PBE gives Ba₆EuTe₇ in R3̄, no. 148 an E_form of -1.8 eV atom⁻¹.
r²SCAN gives Hf₃ZrN₄ in P6̄m2, no. 187 an E_form of -1.9 eV atom⁻¹.
r²SCAN gives lithium orthothiostannate (Li₄SnS₄) in I4̄, no. 82 an E_form of -1.2 eV atom⁻¹.
r²SCAN predicts that Hg₂In₄Bi₃ in R3̄m, no. 166 has an E_form of 0.0 eV atom⁻¹.
r²SCAN predicts that Si₃C₅ in P4̄3m, no. 215 has an E_form of 0.2 eV atom⁻¹.
r²SCAN predicts that chromium diboride (CrB₂) in R3̄m, no. 166 has an E_form of -0.3 eV atom⁻¹. Measurements on CrB2 (C32, hexagonal, P6/mmm) find a formation enthalpy of -31 kcal/mol, or -0.448 eV/atom.
r²SCAN gives Ti₂CdB₂ in P6̄m2, no. 187 an E_form of -0.7 eV atom⁻¹.
r²SCAN+rVV10 gives HfZrI₆ in Pmm2, no. 25 an E_form of -1.1 eV atom⁻¹.
r²SCAN+rVV10 predicts that Tl₂HgO₂ in P3̄m1, no. 164 has an E_form of -0.6 eV atom⁻¹.
r²SCAN+rVV10 predicts that YAgZnAs₂ in P3m1, no. 156 has an E_form of -0.7 eV atom⁻¹.
rev-vdW-DF2 predicts that SbSiSe₃ in R3̄, no. 148 has an E_form of -0.3 eV atom⁻¹.
r²SCAN gives MnGaAl in P4/nmm, no. 129 an E_form of -0.1 eV atom⁻¹.
r²SCAN+rVV10 predicts that MgBeH₃F₇ in P3, no. 143 has an E_form of -2.6 eV atom⁻¹.
PBE gives Li₃NbS₄ in I4̄3m, no. 217 an E_form of -1.1 eV atom⁻¹.
r²SCAN gives LaBi₂O₄Cl in P4/mmm, no. 123 an E_form of -2.2 eV atom⁻¹.
HSE06 predicts that LiNi₂FeO₄ in P2/m, no. 10 has an E_form of -1.7 eV atom⁻¹.
r²SCAN+rVV10 predicts that Ba₂ZrTiS₆ in P6₃mc, no. 186 has an E_form of -2.0 eV atom⁻¹.
r²SCAN predicts that LiNiCo₃S₄ in P4̄2m, no. 111 has an E_form of -0.5 eV atom⁻¹.
HSE06 predicts that Ba₄Lu₂Ti₂O₁₁ in R3̄m, no. 166 has an E_form of -3.3 eV atom⁻¹.
r²SCAN+U predicts that ε-vanadium oxyphosphate in Cc, no. 9 has an E_form of -2.4 eV atom⁻¹. Experiment gives VO(PO4) (phase not stated) a formation enthalpy of -1658.5 kJ/mol, or -2.4556 eV/atom (298 K).
PBE predicts that NaB₂ in P6/mmm, no. 191 has an E_form of 0.3 eV atom⁻¹.
r²SCAN gives rubidium chromate (Rb₂CrO₄) in Pnma, no. 62 an E_form of -2.1 eV atom⁻¹. Experiment gives it a formation enthalpy of -1411 kJ/mol (orthorhombic, 298 K).
r²SCAN predicts that UMnB4 in Cmmm has an E_form of -0.6 eV atom⁻¹.
r²SCAN+rVV10 gives chromium tritelluride (CrTe₃) in R3̄, no. 148 an E_form of -0.1 eV atom⁻¹.
r²SCAN predicts that RbAgC₂ in P6̄m2, no. 187 has an E_form of 0.4 eV atom⁻¹.
r²SCAN predicts that Ba₂Mn₂ZnAs₂O₂ in I4/mmm, no. 139 has an E_form of -1.6 eV atom⁻¹.
PBEsol predicts that Ra₂AcNbO₆ in C2/m, no. 12 has an E_form of -3.0 eV atom⁻¹.
r²SCAN+U predicts that LiFe₂SbO₆ in Fdd2, no. 43 has an E_form of -1.7 eV atom⁻¹.
r²SCAN+U+rVV10 gives MnICl in Pmn2₁, no. 31 an E_form of -1.2 eV atom⁻¹.
PBE gives Sr₂CoN₂ in I4/mmm, no. 139 an E_form of -0.5 eV atom⁻¹.
r²SCAN+rVV10 predicts that Na₂AgSb in P6₃/mmc, no. 194 has an E_form of -0.4 eV atom⁻¹.
r²SCAN+D4 predicts that P₂I₃Cl₁₁ in Cm, no. 8 has an E_form of -0.6 eV atom⁻¹.